DFT results

compound	symmetry	functional	result
monoclinic La₈CuGa₂	C2/m, #12	r2SCAN	product of resistivity and electron mean free path along the least favourable axis 37.8 ×10⁻¹⁶ Ω m²
orthorhombic Mg₅Rh₆Si	Cmmm, #65	r2SCAN	product of resistivity and electron mean free path along the least favourable axis 12.5 ×10⁻¹⁶ Ω m²
rhombohedral SrRh₃Si₇	R3̄c, #167	r2SCAN	product of resistivity and electron mean free path along the least favourable axis 47.8 ×10⁻¹⁶ Ω m²
SrMgInGe2	I-4m2	r2SCAN	product of resistivity and electron mean free path along the least favourable axis 41.0 ×10⁻¹⁶ Ω m²
tetragonal Ca₂Pd₄GaSn₃	P4̄m2, #115	r2SCAN	product of resistivity and electron mean free path along the least favourable axis 21.9 ×10⁻¹⁶ Ω m²
orthorhombic MoCr₂Si	Ama2, #40	r2SCAN	product of resistivity and electron mean free path along the least favourable axis 22.1 ×10⁻¹⁶ Ω m²
Y2FeCo2	Immm	r2SCAN	product of resistivity and electron mean free path along the least favourable axis 25.3 ×10⁻¹⁶ Ω m²
monoclinic WGeAs	C2/m, #12	r2SCAN	product of resistivity and electron mean free path along the least favourable axis 141 ×10⁻¹⁶ Ω m²
SrRh4Ge6	I-42m	r2SCAN	product of resistivity and electron mean free path along the least favourable axis 142 ×10⁻¹⁶ Ω m²
tetragonal Ti₄ZnGa₅	P4/m, #83	r2SCAN	product of resistivity and electron mean free path along the least favourable axis 18.1 ×10⁻¹⁶ Ω m²
Sc2IrGe3	Cm	r2SCAN	product of resistivity and electron mean free path along the least favourable axis 25.4 ×10⁻¹⁶ Ω m²
tetragonal YZrCu₄	P4/mmm, #123	r2SCAN	product of resistivity and electron mean free path along the least favourable axis 61.5 ×10⁻¹⁶ Ω m²
monoclinic Cu₃AuZn₂	C2/c, #15	r2SCAN	product of resistivity and electron mean free path along the least favourable axis 9.18 ×10⁻¹⁶ Ω m²
Ti2Pd2Zn	P4/mbm	r2SCAN	product of resistivity and electron mean free path along the least favourable axis 26.2 ×10⁻¹⁶ Ω m²
tetragonal PuPd₅Al₂	I4/mmm, #139	r2SCAN	product of resistivity and electron mean free path along the least favourable axis 43.3 ×10⁻¹⁶ Ω m²
trigonal Y₂Pd₄AlSn	P3̄m1, #164	r2SCAN	product of resistivity and electron mean free path along the least favourable axis 20.4 ×10⁻¹⁶ Ω m²
tetragonal Zn₂GaAl	P4/mmm, #123	r2SCAN	product of resistivity and electron mean free path along the least favourable axis 6.61 ×10⁻¹⁶ Ω m²
trigonal YAgGa₂Al₂	P3̄m1, #164	r2SCAN	product of resistivity and electron mean free path along the least favourable axis 29.4 ×10⁻¹⁶ Ω m²
Mg2Ru5SnSi2	P4/mbm	r2SCAN	product of resistivity and electron mean free path along the least favourable axis 25.5 ×10⁻¹⁶ Ω m²; current spin polarization 10 %
orthorhombic SrBi₃	Immm, #71	r2SCAN+rVV10	product of resistivity and electron mean free path along the least favourable axis 35.1 ×10⁻¹⁶ Ω m²
SrMg8Rh4	I4/mmm	r2SCAN	product of resistivity and electron mean free path along the least favourable axis 23.6 ×10⁻¹⁶ Ω m²
hexagonal Zr₂Ta₃Ir	P6₃/mmc, #194	r2SCAN	product of resistivity and electron mean free path along the least favourable axis 19.4 ×10⁻¹⁶ Ω m²
trigonal Sr₃Fe₂GeO₉	P3̄m1, #164	r2SCAN+U	product of resistivity and electron mean free path along the least favourable axis 51.9 ×10⁻¹⁶ Ω m²; current spin polarization 63 %
orthorhombic MnCoAl₁₂	Amm2, #38	r2SCAN	product of resistivity and electron mean free path along the least favourable axis 67.2 ×10⁻¹⁶ Ω m²